Simulation summary

Task: estimate the DFT (r2SCAN) result for Ti5W (P-62m).
Answer: spectral width of the indefinite-permittivity range 0.00 eV and absorptive part ε_2 of the interband dielectric function averaged from 800 to 2500 nm 43

Task: estimate the DFT (r2SCAN) result for B2 PtSc (Pm-3m, #221).
Answer: real part of the dielectric function at 633 nm -7.4 and imaginary dielectric function ε_2(633 nm) 7.5

Q: What does hybrid DFT (HSE06) give for CuLaO₃ (Pnma, #62)?
A: The largest magnitude of the magnetisation integrated over one Cu-centred atomic sphere is 0.99 μ_B.

Q: What does r²SCAN+rVV10 give for LaCaTeSe (R3m, #160)?
A: The reflectivity at 450 nm is 19 %, the reflectivity at 550 nm is 14 %, the reflectivity at 633 nm is 15 % and the reflectivity at 650 nm is 16 %.

Q: What does r²SCAN+U give for PuSr₂TlBr₈ (P2/m, #10)?
A: The Pu-projected spin moment magnitude from a calculation with spin-orbit coupling is 4.65 μ_B and the total spin magnetization with SOC is 4.86 μB per formula unit.

Task: estimate the DFT (r2SCAN) result for NiHf₆Si₂ (P-62m, #189).
Answer: mean Bader atomic volume of hafnium 16.7 Å^3, mean Bader atomic volume of nickel 19.6 Å^3 and mean Bader atomic volume of silicon 23.6 Å^3

Task: estimate the r²SCAN+rVV10 result for HfCe₃K₃S₈ (R-3m, #166).
Answer: enthalpy of formation -2.06 eV per atom

Task: estimate the r²SCAN+rVV10 result for Y₆Si₂BiTe₃ (C2/m, #12).
Answer: reflectivity at 450 nm 34 %, reflectivity at 550 nm 35 %, reflectivity at 633 nm 38 % and reflectivity at 650 nm 39 %

Task: estimate the DFT (r2SCAN) result for Li3Nd2PmSe6 (C2/m).
Answer: volume 24.8 Å³/atom

Q: What does r²SCAN+rVV10 give for Sb₂AsTe (R-3m, #166)?
A: The Sb 5s PDOS per atom integrated over occupied states is 1.8, the occupied Sb 5s band centre relative to E_F is -9.17 eV, the Sb 5p PDOS per atom integrated over occupied states is 2.9, the occupied Sb 5p band centre relative to E_F is -3.60 eV, the As 4s PDOS per atom integrated over occupied states is 1.8 and the occupied As 4s band centre relative to E_F is -11.06 eV.

Task: estimate the DFT (r2SCAN) result for Zr6Ru5Pt (Immm).
Answer: Zr–Ru nearest-neighbor distance 2.81 Å and Zr–Pt nearest-neighbor distance 2.85 Å

Q: What does r²SCAN+U shifted to the HSE06 gap give for Ti₄Ca₄O₁₁ (Pm, #6)?
A: The refractive index for 589 nm light polarised parallel to the b-axis is 1.88, the a-axis refractive index at 589 nm is 2.06 and the refractive index at 589 nm for light polarized along c is 2.10.

Task: estimate the DFT (r2SCAN) result for GaRh₂LaAs (P4/nmm, #129).
Answer: V_zz(La) 3.07 ×10²¹ V/m², η_Q(La) 0.00, magnitude of C_Q(La) 15.3 MHz, max. NQR freq. (La) 3.27 MHz, V_zz(Ga) -2.16 ×10²¹ V/m² and η_Q(Ga) 0.00

Q: What does DFT (r2SCAN) give for Ni₂LuSi₂ (I4/mmm, #139)?
A: The real part of the dielectric function at 633 nm is -2.5 and the imaginary dielectric function ε_2(633 nm) is 10.

Task: estimate the r²SCAN + spin-orbit coupling result for Ag₂BaSiSeS₃ (P1, #1).
Answer: valence-band spin splitting Δ_v 0.00 meV, valence-band spin-splitting constant 0.05 eV Å and conduction band spin-splitting energy 0.00 meV

Task: estimate the DFT (r2SCAN) result for V₄HfB₂ (Cmmm, #65).
Answer: V-projected spin moment magnitude from a calculation with spin-orbit coupling 0.30 μ_B

Q: What does hybrid DFT (HSE06) give for YGdCs₂Te₄ (P-3m1, #164)?
A: The calculated E_g is 1.98 eV.

Task: estimate the DFT (r2SCAN) result for Y3Rh7Pd2 (R-3m).
Answer: enthalpy of formation -0.63 eV per atom

Task: estimate the r²SCAN+rVV10 result for GeSb₂Te₄ (R3m, #160).
Answer: mean Bader atomic volume of germanium 21.7 Å^3, mean Bader atomic volume of antimony 25.7 Å^3 and mean Bader atomic volume of tellurium 36.2 Å^3

Q: What does DFT (r2SCAN) give for ScIr3B4 (P63/m)?
A: The minimum B–B interatomic distance is 1.73 Å, the Ir–B nearest-neighbor distance is 2.15 Å and the Sc–B nearest-neighbor distance is 2.58 Å.

Task: estimate the r²SCAN+U result for IrCoLaRaO₆ (P1, #1).
Answer: E above hull 59 meV atom⁻¹, density ρ 9.01 g cm⁻³ and heat of formation with spin-orbit effects included -2.184 eV per atom

Q: What does r²SCAN+rVV10 give for OsNaOCl₄ (C2/m, #12)?
A: The effective hole mass parallel to b is 0.26 m_e, the hole effective mass at 6° from [101] is 25 m_e and the effective mass of holes at 21° to the c-axis is 48 m_e.

Task: estimate the DFT (r2SCAN) result for Nd₄CuTe₅O₁₅Cl₃ (C2, #5).
Answer: Te–O nearest-neighbor distance 1.88 Å, Cu–Cl nearest-neighbor distance 2.27 Å and Nd–O nearest-neighbor distance 2.36 Å

Q: What does DFT (r2SCAN) give for In₅PtY (P4/mmm, #123)?
A: The second-order elastic constant C11 is 132 GPa, the second-order elastic constant C12 is 40.2 GPa, the second-order elastic constant C13 is 55.4 GPa, the second-order elastic constant C33 is 120 GPa, the second-order elastic constant C44 is 21.6 GPa and the second-order elastic constant C66 is 30.7 GPa.